| Formula | System | Functional | Remark | Thermochemical reaction threshold ΔE(0 K) [eV] |
|---|---|---|---|---|
| appearance of H⁺ from gaseous ZnH2 under electron impact (co-products: ZnH + 2 e⁻) | - | ωB97M-V//ωB97X-D3(BJ) | not checked against measurements | 16.83 |
| gas-phase dissociative ionization e⁻ + W(CO)4(CNMe) → W(CO)3(CNMe)⁺ + CO + 2 e⁻ | CNMe: methyl isocyanide | ωB97M-V//ωB97X-D3(BJ) | not checked against measurements; far from the other functionals | 8.74 |
| gas-phase dissociative ionization e⁻ + NbCl4(NHMe) → NbCl3(NHMe) + Cl⁺ + 2 e⁻ | - | ωB97M-V//ωB97X-D3(BJ) | not checked against measurements | 15.90 |
| gas-phase dissociative ionization e⁻ + GeHMeCl2 → GeMeCl2⁺ + H + 2 e⁻ | - | r²SCAN-D4//ωB97X-D3(BJ) | not checked against measurements | 11.01 |
| the gas-phase dissociative electron attachment e⁻ + RuFCl → RuF + Cl⁻ | - | ωB97M-V//ωB97X-D3(BJ) | not checked against measurements | 0.52 |
| polar dissociation of an isolated RuF(OH) molecule to RuF⁺ and OH⁻ by electron impact | - | CCSD(T)//ωB97X-D3(BJ) | not checked against measurements | 10.62 |
| loss of O⁻ from OAc on gas-phase electron attachment to leave neutral CH3CO | parent molecule: the neutral radical of the acetato ligand | PBE0-D3(BJ)//ωB97X-D3(BJ) | not checked against measurements | 3.13 |
| gas-phase DEA reaction MgH(NH2) + e⁻ → Mg(NH2)⁻ + H | - | r²SCAN-D4//ωB97X-D3(BJ) | not checked against measurements | 1.94 |